Calculated properties

With r2SCAN-D4/SMD//B3LYP-D4 with no outer waters, we obtain for the aqueous conversion of [MgF(OH)(H2O)4] (distorted octahedral, singlet) to [MgF(OH)(H2O)2] (tetrahedral, singlet) (balanced by liquid water) (remark: not checked against measurements) a change in standard Gibbs free energy at 25 °C of 4.5 kJ/mol.
Calculations on the aqueous conversion of [Bi(H2O2)(OH)(H2O)4]²⁺ (distorted pentagonal pyramidal, singlet, ligand bound by 1 OH, protonated at O and coordinated O) to [Bi(HO2)(H2O)7]²⁺ (dodecahedral, singlet, ligand bound by 1 O, protonated at O) (balanced by liquid water; ligand, in any protonation state: peroxide) with PBE0-D3(BJ)/SMD//B3LYP-D4 with no outer waters (remark: not checked against measurements) yield a change in standard Gibbs free energy at 25 °C of 7.5 kJ/mol.
With ωB97M-V/SMD//B3LYP-D4 with no outer waters, we obtain for the aqueous conversion of [Ru(C7H3NO4)(H2O)3]⁺ (distorted octahedral, doublet, ligand bound by 2 carboxyl O and 1 ring N) to [Ru(C7H3NO4)(H2O)4]⁺ (octahedral, doublet, ligand bound by 1 carboxyl O and 1 ring N) (balanced by liquid water; ligand, in any protonation state: dipicolinate) (remark: not checked against measurements) a change in standard Gibbs free energy at 25 °C of 28.1 kJ/mol.
With LC-ωPBE-D3(BJ)/SMD//B3LYP-D4 with no outer waters, we obtain for the aqueous conversion of [Ce(HO2)(OH)(H2O)5]⁺ (distorted dodecahedral, doublet, ligand bound by 1 O and 1 OH, protonated at coordinated O) to [Ce(HO2)(OH)(H2O)3]⁺ (trigonal prismatic, doublet, ligand bound by 1 O and 1 OH, protonated at coordinated O) (balanced by liquid water; ligand, in any protonation state: peroxide) (remark: not checked against measurements) a change in standard Gibbs free energy at 25 °C of -10.0 kJ/mol.
Calculations on the aqueous conversion of [Y(HO2)(H2O)6]²⁺ (distorted dodecahedral, singlet, ligand bound by 1 O and 1 OH, protonated at coordinated O) to [Y(HO2)(H2O)7]²⁺ (dodecahedral, singlet, ligand bound by 1 O, protonated at O) (balanced by liquid water; ligand, in any protonation state: peroxide) with r2SCAN-D4/SMD//B3LYP-D4 with no outer waters (remark: not checked against measurements) yield a change in standard Gibbs free energy at 25 °C of 13.2 kJ/mol.
With PBE0-D3(BJ)/SMD//B3LYP-D4 with no outer waters, we obtain for the aqueous conversion of [Pb(OH)(H2O)4]⁺ (roughly square pyramidal, singlet) to [Pb(OH)(H2O)3]⁺ (seesaw, singlet) (balanced by liquid water) (remark: not checked against measurements) a change in standard Gibbs free energy at 25 °C of -10.5 kJ/mol.
With ωB97M-V/SMD//B3LYP-D4 with no outer waters, we obtain for the formation of trigonal bipyramidal [MoO₂Cl₂(H₂O)] (singlet) from distorted octahedral [MoO₂Cl₂(H₂O)₂] (singlet) in water (balanced by liquid water) (remark: not checked against measurements) a change in standard Gibbs free energy at 25 °C of 20.0 kJ/mol.
Calculations on the aqueous conversion of [Zn(C2O4)(OH)(H2O)2]⁻ (distorted trigonal bipyramidal, singlet, ligand bound by 2 carboxyl O) to [Zn(C2O4)(OH)(H2O)3]⁻ (octahedral, singlet, ligand bound by 2 carboxyl O) (balanced by liquid water; ligand, in any protonation state: oxalate) with r2SCAN-D4/SMD//B3LYP-D4 with no outer waters (remark: not checked against measurements) yield a change in standard Gibbs free energy at 25 °C of 9.6 kJ/mol.
With LC-ωPBE-D3(BJ)/SMD//B3LYP-D4 with no outer waters, we obtain for the aqueous conversion of [MoO(OH)5]²⁻ (distorted octahedral, doublet) to [MoO2(OH)3]²⁻ (trigonal bipyramidal, doublet) (balanced by liquid water) (remark: not checked against measurements) a change in standard Gibbs free energy at 25 °C of -11.7 kJ/mol.
With ωB97M-V/SMD//B3LYP-D4 with no outer waters, we obtain for the aqueous conversion of [Al(C6H8N3O2)(H2O)3]²⁺ (octahedral, singlet, ligand bound by 1 amine N, 1 carboxyl O and 1 ring N, protonated at ring N) to [Al(C6H10N3O2)(OH)2(H2O)2]²⁺ (trigonal bipyramidal, singlet, ligand bound by 1 carboxyl O, protonated at amine N and ring N ×2) (balanced by liquid water; ligand, in any protonation state: L-histidinate) (remark: not checked against measurements) a change in standard Gibbs free energy at 25 °C of 7.6 kJ/mol.
With ωB97M-V/SMD//B3LYP-D4 with 12 explicit outer waters and a learned potential's vibrations, we obtain for the aqueous conversion of [Cu(C3H6NO2)(H2O)] (T-shaped, singlet, ligand bound by 1 amine N and 1 carboxyl O) to [Cu(C3H6NO2)(H2O)3] (tetrahedral, singlet, ligand bound by 1 amine N) (balanced by liquid water; ligand, in any protonation state: L-alaninate) (remark: not checked against measurements; unsure by about 10 kJ/mol) a change in standard Gibbs free energy at 25 °C of 6.0 kJ/mol.
With LC-ωPBE-D3(BJ)/SMD//B3LYP-D4 with no outer waters, we obtain for the aqueous conversion of [Ni(HO2)3(H2O)3]⁻ (octahedral, triplet, ligand bound by 3 O, protonated at O ×3) to [Ni(HO2)3(H2O)2]⁻ (square pyramidal, triplet, ligand bound by 3 O, protonated at O ×3) (balanced by liquid water; ligand, in any protonation state: peroxide) (remark: not checked against measurements) a change in standard Gibbs free energy at 25 °C of 9.5 kJ/mol.
With PBE0-D3(BJ)/SMD//B3LYP-D4 with no outer waters, we obtain for the aqueous conversion of [NbOF4(H2O)]⁻ (distorted octahedral, singlet) to [NbOF4]⁻ (square pyramidal, singlet) (balanced by liquid water) (remark: not checked against measurements) a change in standard Gibbs free energy at 25 °C of 3.1 kJ/mol.
With PBE0-D3(BJ)/SMD//B3LYP-D4 with no outer waters, we obtain for the aqueous conversion of [Ge(H2PO4)(OH)3(H2O)] (trigonal bipyramidal, singlet, ligand bound by 1 phosphoryl O, protonated at phosphoryl O ×2) to [Ge(H2PO4)(OH)3] (tetrahedral, singlet, ligand bound by 1 phosphoryl O, protonated at phosphoryl O ×2) (balanced by liquid water; ligand, in any protonation state: phosphate) (remark: not checked against measurements) a change in standard Gibbs free energy at 25 °C of -5.3 kJ/mol.
Calculations on the conversion of singlet octahedral [AlCl(OH)(H₂O)₄]⁺ to singlet trigonal bipyramidal [AlCl(OH)(H₂O)₃]⁺ in aqueous solution (balanced by liquid water) with LC-ωPBE-D3(BJ)/SMD//B3LYP-D4 with no outer waters (remark: not checked against measurements) yield a change in standard Gibbs free energy at 25 °C of 8.6 kJ/mol.
With ωB97M-V/SMD//B3LYP-D4 with no outer waters, we obtain for the aqueous conversion of [Ga(C2H8N2)(H2O)4]³⁺ (octahedral, singlet, ligand bound by 2 amine N) to [Ga(C2H9N2)(OH)(H2O)4]³⁺ (octahedral, singlet, ligand bound by 1 amine N, protonated at amine N) (balanced by liquid water; ligand, in any protonation state: ethylenediamine) (remark: not checked against measurements) a change in standard Gibbs free energy at 25 °C of 10.3 kJ/mol.
With ωB97M-V/SMD//B3LYP-D4 with no outer waters, we obtain for the aqueous conversion of [In(C3H5NO2S)(H2O)4]⁺ (distorted octahedral, singlet, ligand bound by 1 amine N and 1 thiol S) to [In(C3H5NO2S)(H2O)5]⁺ (pentagonal bipyramidal, singlet, ligand bound by 1 amine N and 1 thiol S) (balanced by liquid water; ligand, in any protonation state: L-cysteinate) (remark: not checked against measurements) a change in standard Gibbs free energy at 25 °C of 24.9 kJ/mol.
Calculations on the aqueous conversion of [La(HO2)(H2O)7]²⁺ (distorted capped square antiprismatic, singlet, ligand bound by 1 O and 1 OH, protonated at coordinated O) to [La(HO2)(H2O)5]²⁺ (capped trigonal prismatic, singlet, ligand bound by 1 O and 1 OH, protonated at coordinated O) (balanced by liquid water; ligand, in any protonation state: peroxide) with LC-ωPBE-D3(BJ)/SMD//B3LYP-D4 with no outer waters (remark: not checked against measurements) yield a change in standard Gibbs free energy at 25 °C of -1.4 kJ/mol.
Calculations on the aqueous conversion of [TeO(C2O4)(OH)3]⁻ (distorted octahedral, singlet, ligand bound by 2 carboxyl O) to [Te(C2O4)(OH)5]⁻ (octahedral, singlet, ligand bound by 1 carboxyl O) (balanced by liquid water; ligand, in any protonation state: oxalate) with r2SCAN-D4/SMD//B3LYP-D4 with no outer waters (remark: not checked against measurements) yield a change in standard Gibbs free energy at 25 °C of 12.3 kJ/mol.
Calculations on the aqueous conversion of [CrF2(H2O)3] (square pyramidal, quintet) to [CrF2(H2O)4] (octahedral, quintet) (balanced by liquid water) with ωB97M-V/SMD//B3LYP-D4 with 12 explicit outer waters and a learned potential's vibrations (remark: not checked against measurements; unsure by about 10 kJ/mol) yield a change in standard Gibbs free energy at 25 °C of 5.0 kJ/mol.
With PBE0-D3(BJ)/SMD//B3LYP-D4 with no outer waters, we obtain for the aqueous conversion of [WO2(C6H5O7)(OH)]²⁻ (distorted octahedral, singlet, ligand bound by 1 alcohol O and 2 carboxyl O, protonated at carboxyl O) to [WO2(C6H5O7)(OH)(H2O)]²⁻ (octahedral, singlet, ligand bound by 1 alcohol O and 1 carboxyl O, protonated at carboxyl O) (balanced by liquid water; ligand, in any protonation state: citrate) (remark: not checked against measurements) a change in standard Gibbs free energy at 25 °C of 29.1 kJ/mol.
With LC-ωPBE-D3(BJ)/SMD//B3LYP-D4 with no outer waters, we obtain for the aqueous conversion of [Si(C4H4O5)(OH)3]⁻ (trigonal bipyramidal, singlet, ligand bound by 1 alcohol O and 1 carboxyl O, protonated at carboxyl O) to [Si(C4H3O5)(OH)2]⁻ (square pyramidal, singlet, ligand bound by 1 alcohol O and 2 carboxyl O) (balanced by liquid water; ligand, in any protonation state: L-malate) (remark: not checked against measurements) a change in standard Gibbs free energy at 25 °C of 17.1 kJ/mol.
With PBE0-D3(BJ)/SMD//B3LYP-D4 with no outer waters, we obtain for the aqueous conversion of [Ta(O2)2(OH)3]²⁻ (distorted pentagonal bipyramidal, singlet, ligand bound by 4 O) to [TaO(O2)2(OH)]²⁻ (pentagonal pyramidal, singlet, ligand bound by 4 O) (balanced by liquid water; ligand, in any protonation state: peroxide) (remark: not checked against measurements) a change in standard Gibbs free energy at 25 °C of 1.3 kJ/mol.
With ωB97M-V/SMD//B3LYP-D4 with no outer waters, we obtain for the aqueous conversion of [Cd(H3SiO4)(H2O)5]⁺ (octahedral, singlet, ligand bound by 1 O, protonated at O ×3) to [Cd(H3SiO4)(H2O)4]⁺ (trigonal bipyramidal, singlet, ligand bound by 1 O, protonated at O ×3) (balanced by liquid water; ligand, in any protonation state: silicate) (remark: not checked against measurements) a change in standard Gibbs free energy at 25 °C of 7.6 kJ/mol.